DFT results

r2SCAN+D3(BJ) run on 4H-metallic silver in P63/mmc, no. 194 finished: near-Fermi-level density of states (DOS, window half-width ≈ 0.2 eV) = 0.262 states/eV per atom, average Fermi velocity = 14.29 10⁵ m/s